crystal & space group & system & method & result \\
\hline
intermetallic CuInBi & P63mc & - & HISS & lowest zone-center optical phonon frequency (negative if imaginary) 34.22 cm-1 \\
GeBi2Te4 & R-3m & -1.5% uniaxial strain along [0001], other dimensions held & rVV10 & strain energy 1.169 meV atom⁻¹; uniaxial stress σ (positive in tension) -0.762 GPa \\
SrCa3Sn2O8 & Pm & - & PBEsol & average high-frequency dielectric constant 4.023; orientationally averaged refractive index in the long-wavelength limit 2.006 \\
Ti4NbMo3C4 & R3m & - & PBEsol & volume per atom 12.6 Å³/atom \\
zinc-blende BeS & - & biaxially strained by -0.5% in the (111) plane & GW (G₀W₀@r2SCAN) & calculated smallest direct gap 7.482 eV \\
Ba1 H1 I1 S1 & P63mc & - & DD-r2SCANH & calculated smallest direct gap 6.288 eV \\
As1 Cu2 Ge1 Y1 & I4mm & - & SG4 & volume per atom 16.6 Å³/atom \\
Hf2ZrS2Te3Se & Cm & - & rVV10 & N(E) within ~0.4 eV of EF 0.223 states/eV per atom; enthalpy of mixing ΔH_mix from the C2/m end members Hf2ZrS2Se4 and Hf2ZrS2Te4 -0.398 meV atom⁻¹ \\